Within PBEsol, Cu4Zn2Si2TeSe7 (P1) is found to have a heat of formation of -0.34 eV/atom.
Tl2TiCl2Br4 (C2/m) was studied in HSE06, where its heat of formation equals -1.32 eV/atom.
Within PET-OMAD-S (machine-learned potential), BaSr3SeTe3 (Amm2) is found to have a heat of formation of -1.81 eV/atom.
Co2Zn2Ga (P4/mbm) was studied in HSE06 (remark: doubtful: it includes the strain energy of another functional's geometry), where its heat of formation equals 0.20 eV/atom.
Within PBEsol, thallium arsenic selenide (Tl3AsSe3) (R3m) is found to have a heat of formation of -0.26 eV/atom.
Within PBEsol, Ta11NbSe48I4 (P2) is found to have a heat of formation of -0.56 eV/atom.
RuCoNi2 (P-6m2) was studied in MACE-MPA-0 (machine-learned potential), where its heat of formation equals 0.13 eV/atom.
Within MACE-MPA-0 (machine-learned potential), MoCo5 (P-62m) is found to have a heat of formation of 0.05 eV/atom.
Cu3Al5 (C2/m) was studied in AM05 (remark: doubtful: it includes the strain energy of another functional's geometry), where its heat of formation equals -0.11 eV/atom.
WSTe (F-43m) was studied in r2SCAN, where its heat of formation equals -0.45 eV/atom.
MgLaSc2Pd4 (R-3m) was studied in HSE06 (remark: doubtful: it includes the strain energy of another functional's geometry), where its heat of formation equals -0.93 eV/atom.
Within PET-OMAD-S (machine-learned potential), TiRh8 (I4/mmm) is found to have a heat of formation of -0.25 eV/atom.
MoCu4Ni3 (Pmm2) was studied in r2SCAN, where its heat of formation equals 0.16 eV/atom.
PdNi2Al3 (P4/mmm) was studied in LDA (remark: doubtful: it includes the strain energy of another functional's geometry), where its heat of formation equals -0.76 eV/atom.
Within r2SCAN, Ca2ZnNSb (P21/m) is found to have a heat of formation of -0.93 eV/atom.
Within PET-OMat-S (machine-learned potential), Pb5SnS4Se2 (P-3m1) is found to have a heat of formation of -0.53 eV/atom.
PdAg8 (I4/mmm) was studied in N12, where its heat of formation equals -0.04 eV/atom.
Nb2AsP (Imm2) was studied in PBEsol, where its heat of formation equals -0.92 eV/atom.
Within AM05, Cs2Ge3Te5 (C2/m) (remark: doubtful: it includes the strain energy of another functional's geometry) is found to have a heat of formation of -0.47 eV/atom.
Within rVV10, PdBr3 (C2/m) is found to have a heat of formation of -0.54 eV/atom.
CaAg4Zn2 (I4/mmm) was studied in r2SCAN, where its heat of formation equals -0.17 eV/atom.
LiCuGa2Se4 (I-42m) was studied in r2SCAN, where its heat of formation equals -0.80 eV/atom.
Within r2SCAN, ScHfRhCo (F-43m) is found to have a heat of formation of -0.70 eV/atom.
Zr2Ti2C3 (C2/m) was studied in r2SCAN+rVV10, where its heat of formation equals -0.99 eV/atom.
Hf7TiC8 (C2/m) was studied in PBEsol, where its heat of formation equals -0.97 eV/atom.
Within r2SCAN, Mg8In6AlCd (I4/mmm) is found to have a heat of formation of -0.10 eV/atom.
Within HSE06+D3(BJ), ZrV2SnSe8 (C2) (remark: doubtful: it includes the strain energy of another functional's geometry) is found to have a heat of formation of -0.84 eV/atom.
Mg5NiZn4 (P4/mmm) was studied in LDA (remark: doubtful: it includes the strain energy of another functional's geometry), where its heat of formation equals -0.09 eV/atom.
Within r2SCAN, YNiSn (P-62m) is found to have a heat of formation of -0.70 eV/atom.
Within TM, BaMg2Ga6 (Immm) (remark: doubtful: it includes the strain energy of another functional's geometry) is found to have a heat of formation of -0.26 eV/atom.
VCr3Rh20 (Fmm2) was studied in r2SCAN+rVV10, where its heat of formation equals -0.08 eV/atom.
Within r2SCAN, VTlF2 (R-3m) is found to have a heat of formation of -2.10 eV/atom.